Simulation summary

FeSeS in No. 14; r²SCAN; mean Bader basin volume (Fe) 9.7 Å³; mean Bader basin volume (Se) 18.4 Å³; mean Bader basin volume (S) 16.7 Å³
CaYAu$_6$ in No. 12; r²SCAN; mean Bader basin volume (Ca) 12.0 Å³; mean Bader basin volume (Y) 13.8 Å³; mean Bader basin volume (Au) 22.2 Å³
Ca$_3$Co$_4$P$_4$ in No. 217; r²SCAN; mean Bader basin volume (Ca) 12.7 Å³; mean Bader basin volume (Co) 12.2 Å³; mean Bader basin volume (P) 20.5 Å³
MoOF$_3$ in No. 8; r2SCAN+U+rVV10; mean Bader basin volume (Mo) 9.4 Å³; mean Bader basin volume (O) 13.1 Å³; mean Bader basin volume (F) 13.2 Å³
HfZr$_5$C$_5$ in No. 12; r²SCAN; mean Bader basin volume (Hf) 11.5 Å³; mean Bader basin volume (Zr) 14.0 Å³; mean Bader basin volume (C) 14.8 Å³
Rb$_4$AcU$_3$Te$_8$ in No. 166; r2SCAN+rVV10; mean Bader basin volume (Rb) 30.2 Å³; mean Bader basin volume (Ac) 27.3 Å³; mean Bader basin volume (U) 25.2 Å³; mean Bader basin volume (Te) 52.4 Å³
Nd2MgTiO6 in P21/c; r²SCAN; mean Bader basin volume (Nd) 15.8 Å³; mean Bader basin volume (Mg) 4.4 Å³; mean Bader basin volume (Ti) 6.6 Å³; mean Bader basin volume (O) 12.8 Å³
Rb$_2$Cu$_2$ZrTe$_4$ in No. 21; r2SCAN+rVV10; mean Bader basin volume (Rb) 28.7 Å³; mean Bader basin volume (Cu) 17.2 Å³; mean Bader basin volume (Zr) 16.4 Å³; mean Bader basin volume (Te) 43.2 Å³